{"formula": "ThCr2B6", "sg": "No. 71", "xc": "r2SCAN", "formation enthalpy [eV atom⁻¹]": -0.56}
{"formula": "SrMgNi2", "sg": "No. 51", "xc": "r2SCAN", "formation enthalpy [eV atom⁻¹]": -0.01}